RuCl₂(CO)₂* dissociation to RuCl(CO)₂* + Cl* at the (0001) surface of ruthenium
functional: harmonic transition-state theory on optB88-vdW//rev-vdW-DF2
remark: the same calculation in rev-vdW-DF2 missed its lab check on barriers
log10 of the forward rate constant in s⁻¹ at 200 °C: 11.4
log10 of the forward rate constant in s⁻¹ at 300 °C: 11.6
log10 of the forward rate constant in s⁻¹ at 400 °C: 11.8
log10 of the backward rate constant in site⁻¹ s⁻¹ at 300 °C and unit coverages: 11.7